Simulation summary

Crystal, Symmetry, Case, Functional, Remark, Result
monoclinic (P21/c) Hf0.5Zr0.5O2 with Ga on 3.12% of the cation sites and Ta on 3.12% of the cation sites, -, "stress-free, one quasi-random Hf15Zr15GaTaO64 cell", HSE06 on r2SCAN+rVV10 geometries, not checked against measurements, calculated band gap E_g (counting any defect levels) 5.20 eV
the gas-phase dissociative ionization e⁻ + W(OH)2 → W(OH)⁺ + OH + 2 e⁻, -, -, CCSD(T)//ωB97X-D3(BJ), not checked against measurements; a ground state's spin is unsure, 0 K thermochemical limit for the reaction 12.78 eV
hydroxyl-covered monoclinic HfO2(-111) with OH densities of 2.3 nm⁻² (terminal) and 2.3 nm⁻² (bridging), -, "surface O atom (bonded to 3 Hf, and to O of the adsorbate; 1.3 Å below the adsorbate-free surface's top heavy atom) beside adsorbed atomic O, adsorbed at a surface density of 0.76 × 10¹⁴ per cm²", r2SCAN ΔSCF on r2SCAN+rVV10 geometries, "its lab check passed, but had no case like this", "O 1s XPS shift due to initial-state effects, measured from the substrate's own peak 2.03 eV"
gaseous Ir(CO)2(NO), -, name: dicarbonyl(nitrosyl)iridium, binary-encounter-Bethe (BEB) theory on Hartree-Fock orbitals with an ωB97M-V threshold, not checked against measurements; Hartree-Fock's electronic state may differ from DFT's, 10 eV total electron ionisation (EI) cross-section 0.140 Å²; 12 eV total electron ionisation (EI) cross-section 0.763 Å²; 15 eV total electron ionisation (EI) cross-section 2.05 Å²; 20 eV total electron ionisation (EI) cross-section 4.01 Å²; 30 eV total electron ionisation (EI) cross-section 7.97 Å²; 50 eV total electron ionisation (EI) cross-section 11.7 Å²
Sr-doped monoclinic HfO2 (P21/c) with Sr on 6.25% of cation sites and charge-compensating vacancies on 3.12% of O sites, -, "lattice-matched to the polar phase's (111) plane under +2% biaxial strain, own minimum-energy orientation, cation disorder from a single Hf30Sr2O62 SQS", LDA, not checked against measurements, "average low-frequency dielectric constant at constant strain 18.5; ε_⊥ at constant strain (long axis ≈55°, twofold axis ≈55° to the film normal, normal within the obtuse monoclinic angle) 19.8; orientationally averaged ε_∞ 5.01; lowest principal static κ at fixed strain 15.7; intermediate principal static dielectric constant at constant strain 19.5; highest principal component of the static clamped-strain permittivity 20.4"
SiClF3 adsorbed on the Co/Si-terminated CoSi(100) surface, -, -, rev-vdW-DF2, this method missed its lab check, E_ads (negative if bound) -0.41 eV; formation energy w.r.t. HF(g) + SiH4(g) + HCl(g) + H2(g) -5.05 eV
B2 ZnSc, -, at the r2SCAN equilibrium geometry, LAK, -, "ρ₀ × λ, isotropic constant electron mean free path 10.8 ×10⁻¹⁶ Ω m²"
a-InGaZnO4:O_i, -, "at a site where it rests at charge 0 as a peroxide ion, with O bonded to Ga at 2.05 Å, and O bonded to In at 2.15 Å, In at 2.21 Å, In at 2.65 Å", r2SCAN, "a learned potential made the glass; not checked against measurements, and a related check on crystals missed; a single hole may be bound too weakly; one site in one model", E_CBM - E(0/-) 0.55 eV; E_CBM - E(-/2-) 0.64 eV; E(0/-) - E_VBM 0.84 eV; E(-/2-) - E_VBM 0.75 eV
CoSi2, Fm-3m, "fluorite-type structure, in tension along [100], other stresses relaxed", r2SCAN, "not checked against measurements; run without spin, though a magnetic state lies lower at the highest stress; approximate; only a few wavevectors were tested", critical true stress σ_c (phonon instability occurs first) 14.4 GPa; critical engineering tensile strain ε_c for the first lattice instability 13.9 %
isolated neutral He–Zr atom pair, -, "lowest-lying state found, unrestricted orbitals", scalar-relativistic r2SCAN, -, N_α − N_β at R = 0.07 Å 6; N_α − N_β at R = 0.1 Å 6; N_α − N_β at R = 0.125 Å 4; N_α − N_β at R = 0.15 Å 4; N_α − N_β at R = 0.2 Å 6; N_α − N_β at R = 0.25 Å 6
"Sc-doped, O-deficient Pca2_1 HfO2 with Sc on 6.25% of cation sites and O vacancies on 1.56% (charge-compensating) plus 1.56% (uncompensated) of the O sites", -, "σ = 0, Hf30Sc2O62 SQS (one configuration), lowest path found for P reversal of 32 f.u., no constraint on the path", r2SCAN+rVV10, not checked against measurements; a path that begins at a vacancy wasn't tried, ferroelectric switching barrier 52.0 meV per formula unit
monoanion [CrO3(OH)]⁻ in water solution, -, singlet tetrahedral complex, B3LYP-D4/C-PCM with no outer waters, -, chromium–oxo bond distance 1.605 Å; Cr–OH bond length 1.797 Å
Ga-doped monoclinic Hf0.5Zr0.5O2 (P21/c) with Ga on 6.25% of cation sites and charge-compensating vacancies on 1.56% of O sites, -, "lattice-matched to the polar phase's (001) plane under -2% biaxial strain, own minimum-energy orientation, cation disorder from a single Hf15Zr15Ga2O63 SQS", HSE06 on r2SCAN+rVV10 geometries, not checked against measurements, "highest occupied level relative to that of the polar Pca2_1 film, aligned at the anions -0.08 eV; conduction band edge relative to that of the polar Pca21 film, with levels aligned at the anions 0.00 eV"
gas-phase reaction e + NClBr → NBr + Cl⁺ + 2e, -, -, CCSD(T)//ωB97X-D3(BJ), not checked against measurements, 0 K thermochemical limit for the reaction 14.90 eV
decomposition AlHBr2* → AlHBr* + Br* over Al-terminated γ-TiAl(110), -, -, RPBE//rev-vdW-DF2, -, activation energy from the adsorbed reactant 0.32 eV; transition-state energy referenced to the vapor-phase reactant -1.12 eV
O interstitial in a TaN(001)-electroded amorphous Al2O3 stack with 4.8 extra O atoms per nm² of area, -, "interface 2, 2.0 Å from the electrode's surface plane, 8.0×10¹³ /cm²", PBEsol, one site in one model; the defect moves or rebonds away from this site; includes a wider rearrangement of the stack; not checked against measurements, "E_f(E_F,electrode) relative to molecular O2 -3.10 eV"
HfZrO4, Pc, "Cu on Hf's site, net spin 3 μB at charge 0 and 2 μB at charge -1", HSE06 + one-dimensional multiphonon theory, "the same atoms are lower as another defect; the spin is unsure; the host also self-traps holes; near or past the s-wave limit, so it only shows fast capture; such values missed their lab check badly, and real capture can be far faster", "direct multiphonon hole capture cross-section at 300 K, charge state -1 1.4e-13 cm²; direct multiphonon hole capture cross-section at 150 K, charge state -1 3.1e-13 cm²; direct multiphonon hole capture cross-section at 450 K, charge state -1 8e-14 cm²; hole trapping coefficient at 300 K via direct multiphonon emission, trap charge state -1 prior to capture 1e-06 cm³/s; activation energy of the hole capture cross section near 300 K for charge state -1 -0.03 eV"
aqueous half-reaction [Cu(NH3)2(H2O)4]²⁺ + e⁻ ⇌ [Cu(NH3)2]⁺ + 4 H2O, -, -, LC-ωPBE-D3(BJ)/SMD//B3LYP-D4 with no outer waters and a literature proton hydration energy, the same calculation in ωB97M-V/SMD missed its lab check; the method's mean absolute error on like measurements is 0.44 V, standard reduction potential E° versus the standard hydrogen electrode 0.96 V
"rupture of the Si–O bond of SiH2(SiH3)-OH, a molecular model of silicon, by H3PO4 in aqueous medium", -, "3 extra explicit H2O, [etchant] = 1 M, associative pathway", ωB97M-V/SMD//B3LYP-D4, "this method missed its lab check; no saddle was found, so a constrained structure stands in for it", ΔE_elec of the Si–O bond-breaking transition state TS2 vs. separated reactants -15.7 kJ mol⁻¹
Ca2AgSi3, Fmmm, "r2SCAN structure, axes a < b < c", r2SCAN, -, "specific Sharvin conductance, (001) plane 0.104 ×10¹⁵ S/m²; specific Sharvin conductance, (100) plane 0.146 ×10¹⁵ S/m²; specific Sharvin conductance, (010) plane 0.0866 ×10¹⁵ S/m²; specific Sharvin conductance, (110) plane 0.117 ×10¹⁵ S/m²; specific Sharvin conductance, (101) plane 0.133 ×10¹⁵ S/m²; specific Sharvin conductance, (011) plane 0.0945 ×10¹⁵ S/m²"
isolated neutral Mn–Sn atom pair, -, "lowest electronic state found, relative to the separated-atom limit", scalar-relativistic MP2, not checked against measurements, potential energy of interaction with the atoms 0.8 Å apart 377.3 eV; potential energy of interaction with the atoms 1 Å apart 161.2 eV; potential energy of interaction with the atoms 1.1 Å apart 106.8 eV; potential energy of interaction with the atoms 1.3 Å apart 43.71 eV; potential energy of interaction with the atoms 1.4 Å apart 31.31 eV; potential energy of interaction with the atoms 1.5 Å apart 21.05 eV
aqueous oxidation of the Si-Si bond of SiH2-SiH2 in the ring SiH2(SiH2)3 (a cluster model of amorphous silicon) by peracetic acid, -, "microsolvated by 3 additional waters, etchant at 1 mol L⁻¹, alternative to the lowest-energy path found, oxidation in a single step", LC-ωPBE-D3(BJ)/SMD//B3LYP-D4, this method missed its lab check, "effective activation Gibbs energy at 25 °C (maximum rise above the lowest preceding minimum, reactants included) 110.3 kJ mol⁻¹"
the gas-phase reaction CuCl(N2) → CuCl + N2, -, -, PBE0-D3(BJ), -, "Cu-L bond length in the reactant (L = leaving ligand, bound through N) 1.804 Å; total Wiberg-Mayer bond order to the leaving ligand 0.41; inverse compliance constant of the breaking bond 196 N/m; atoms-in-molecules (AIM) charge on the leaving ligand in the reactant -0.05 e; D_e (frozen fragment geometries) 113 kJ mol⁻¹"
reaction SiOCH3* → CH3O* + Si* on Si-terminated HfSi(210) (axes b < c < a), -, -, optB88-vdW//rev-vdW-DF2, not checked against measurements, ΔE_r (each adsorbed species calculated separately) -0.21 eV
the second transition state in the aqueous cleavage of the Ge-Si bond of Ge(SiH3)2F-SiH3 (a cluster model of SiGe) by HF, -, "3 further explicit waters, etchant at 1 mol/L, associative path; at this point: Ge-Si breaks and H transfer", B3LYP-D4/C-PCM, -, d(Ge–Si) for the bond to the leaving group 3.623 Å; magnitude of the imaginary vibrational frequency 115 cm-1
the gas-phase reaction Hf(vinyl)Cl3 → HfCl3 + vinyl, -, -, a collision-limit estimate on ωB97M(2)//PBE0-D3(BJ), not checked against measurements, log10 of an upper bound on the high-pressure rate constant in s⁻¹ at 200 °C -21.3; log10 of an upper bound on the high-pressure rate constant in s⁻¹ at 300 °C -14.4; log10 of an upper bound on the high-pressure rate constant in s⁻¹ at 400 °C -9.5
H-loss channel forming PHBr⁻ in DEA to gaseous PH2Br, -, -, ωB97M-V//ωB97X-D3(BJ), not checked against measurements, 0 K thermochemical limit for the reaction 1.69 eV
Os, "P63/mmc, #194", "freestanding [2-1-10]-oriented nanowire, 0.44 nm in diameter,, 3-atom repeat unit", PBEsol on rescaled r2SCAN geometries, this method missed its lab check on elements' work functions, WF 4.77 eV
gas-phase dissociative electron attachment e⁻ + AsH2(NHMe) → AsH2⁻ + NHMe, -, -, CCSD(T)//ωB97X-D3(BJ), not checked against measurements, 0 K thermochemical limit for the reaction 1.29 eV
tetragonal WSi2, I4/mmm, "(110) top surface, current along [1-11], single crystal with fully diffuse surfaces", r2SCAN + a Boltzmann size-effect model, not checked against measurements; its bulk resistivity comes from a calculation that missed its lab check, resistivity of a 5 nm wide square wire at 295 K 113 uOhm cm; resistivity of a 10 nm wide square wire at 295 K 61.0 uOhm cm; resistivity of a 20 nm wide square wire at 295 K 34.8 uOhm cm
B4 ZnO, -, "Sn atom occupying a Zn lattice site (SnZn), global-minimum configuration found for each charge state", DD-r2SCAN, not checked against measurements, "relaxation volume ΔV_rel of the +1 charge state, Fermi energy at the valence band edge 12.4 Å^3; relaxation volume ΔV_rel of the +1 charge state, Fermi energy at the conduction band edge 14.9 Å^3"
"Si dangling bond with three Si back-bonds near the SiO2/Si0.75Ge0.25(001) interface, the Si0.75Ge0.25 strained to Si", -, "0.8 Å into the Si0.75Ge0.25 from interface 2, total charge 0, reaction: Si• + H2O → Si-OH + H", r2SCAN+rVV10 + transition-state theory with a kT/h prefactor, "one path at one site in one model; the bonds that change differ from those named; the released atom ends up bonded, not free; not checked against measurements", "log10 of the backward rate constant in s⁻¹, including ZPE correction, at 125 °C 2.1; log10 of the backward rate constant in s⁻¹, including ZPE correction, at 400 °C 6.7"